MgZn5Te6 in R3, #146 / SevenNet-0 (machine-learned potential) (remark: without LO-TO splitting) / ω_max(Γ): 246 cm⁻¹
Ba2RuPbO6 in P4/mmm / MACE-MPA-0 (machine-learned potential) / lowest optical phonon frequency at Γ (imaginary shown as negative): -66.19 cm⁻¹